Calculated properties

formula & symmetry & measured & functional & Reuss bulk modulus at 300 K by a learned potential [GPa] \\
\hline
Y$_2$Au$_2$Bi intermetallic & P4$_2$/mnm, #136 & - & a learned potential, Reuss's bound at 300 K, on a structure that the potential relaxed and DFT didn't & 81.7 \\
A15 Zr$_3$Sn & - & - & a learned potential, Reuss's bound at 300 K, on a structure that the potential relaxed and DFT didn't & 107.1 \\
yttrium rhodium phosphide (YRhP) & P6$_3$/mmc, #194 & - & PET-OMAD, Reuss's bound at 300 K, on a structure that the potential relaxed and DFT didn't & 121.2 \\
Yb$_2$InSn$_2$ intermetallic & P4bm, #100 & - & a learned potential, Reuss's bound at 300 K, on a structure that the potential relaxed and DFT didn't & 40 \\
Mg1 N3 O1 Ti3 & P4/mmm, #123 & - & PET-OMAD, Reuss's bound at 300 K (on a structure that the potential relaxed and DFT didn't) & 210 \\
Ba$_4$Hg$_3$ intermetallic & I$\bar{4}$3d, #220 & - & a learned potential, Reuss's bound at 300 K, on a structure that the potential relaxed and DFT didn't & 18.9 \\
Cu$_2$HgIn$_3$ intermetallic & Pmma, #51 & - & a learned potential, Reuss's bound at 300 K, on a structure that the potential relaxed and DFT didn't & 64.6 \\
Y$_2$Ni$_2$Sn intermetallic & Immm, #71 & - & a learned potential, Reuss's bound at 300 K, on a structure that the potential relaxed and DFT didn't & 93.5 \\
magnesium manganese boride (MgMnB$_4$) & Pbam, #55 & - & a learned potential, Reuss's bound at 300 K, on a structure that the potential relaxed and DFT didn't & 167.7 \\
Cr1 F1 Li2 O2 & P$\bar{3}$m1, #164 & - & a learned potential, Reuss's bound at 300 K, on a structure that the potential relaxed and DFT didn't & 105.3 \\
lanthanum platinum phosphide (LaPt$_3$P) & P4/nmm, #129 & - & a learned potential, Reuss's bound at 300 K, on a structure that the potential relaxed and DFT didn't & 166.6 \\
Pa & Fm$\bar{3}$m, #225 & Pa (Pa-I, body-centered tetragonal, I4/mmm): bulk modulus = 118 GPa (298 K, isothermal, Birch-Murnaghan fit, high-pressure X-ray diffraction) & PET-OMat, Reuss's bound at 300 K (on a structure that the potential relaxed and DFT didn't) & 78 \\